Crystal; Space group; Theory; Remark; Mixing enthalpy with respect to Cm W2MoS4Te2 and Cm W2MoSe4Te2 [meV/atom]
W2MoSe2S2Te2; Cm, no. 8; LDA; doubtful: it includes the strain energy of another functional's geometry; 12.61